{"compound": "LiCdInSe3", "space_group": "Cm", "system": "ε_biax = +2.4% in the (001) plane", "method": "r²SCAN", "longest distance from Se to its first shell of neighbours [Å]": 2.706, "strain normal to the (001) plane [%]": -2.730}